DFT results

La2NiPtGe4 (C2/m), 2 + 2 superlattice | r2SCAN | atomic volume: 20 A^3/atom
ordered IrSi0.5Ge0.5P (Pm), 2/2 superlattice | PBEsol | atomic volume: 15 A^3/atom
Ac2H2ClFI2 (R3m), 2/2 superlattice | PET-MAD-S 1.6+D3(BJ) (machine-learned potential) | atomic volume: 25 A^3/atom
Cs2Al2BiAsH2 (P3m1), 1 + 1 superlattice | PBEsol | atomic volume: 27 A^3/atom
Pt2B (Pnnm) | HSE06 | atomic volume: 13 A^3/atom
Gd2VAsO8 (Pmma), 2 + 2 superlattice | PBEsol | atomic volume: 14 A^3/atom
intermetallic Nb5Ru (C2/m) | PET-OMAD-S (machine-learned potential) | atomic volume: 17 A^3/atom
ordered Zr0.5Hf0.5O2 (I41/a) | PET-OMAD-S (machine-learned potential) | atomic volume: 11 A^3/atom
HfZrZnN (hafnium zirconium zinc nitride) (C2/m), 2/2 superlattice | PBEsol | atomic volume: 15 A^3/atom
ordered Ca3Sn0.5Ge0.5O (Pmma), 2/2 superlattice | HSE06 | atomic volume: 22 A^3/atom
ordered Ba0.5Sr0.5AuSi (P-6m2), 1/1 superlattice | r2SCAN | atomic volume: 26 A^3/atom
niobium monoselenide (P-6m2) | LDA | atomic volume: 17 A^3/atom
ordered Rb0.5K0.5O (C2/m), 2/2 superlattice | PBEsol | atomic volume: 20 A^3/atom
TiTaCN (C2/m) | PET-OMAD-S (machine-learned potential) | atomic volume: 10 A^3/atom
ordered ZrVGe0.5Si0.5 (P4mm) | PBEsol | atomic volume: 16 A^3/atom
intermetallic CaAuZn (Pnma) | PBEsol | atomic volume: 21 A^3/atom
ordered Ta2Mo0.5W0.5Fe (P4/mmm), 1/1 superlattice | PBEsol | atomic volume: 15 A^3/atom
ZnSnGePBi (P1) | HSE06 | atomic volume: 25 A^3/atom
ordered Hf0.5Zr0.5Si0.5Ge0.5Se4 (I-4), 1/1 superlattice | r2SCAN | atomic volume: 23 A^3/atom
intermetallic ZrCu2Ag3 (Imm2) | PBEsol | atomic volume: 16 A^3/atom
intermetallic Fe2CoGa4 (I4/mmm) | PBEsol | atomic volume: 13 A^3/atom
intermetallic TaNbFe (Fmmm) | r2SCAN | atomic volume: 16 A^3/atom
YCoFeSiGe (Pmn21), 2/2 superlattice | r2SCAN | atomic volume: 15 A^3/atom
intermetallic CaCuBi (F-43m) | r2SCAN | atomic volume: 24 A^3/atom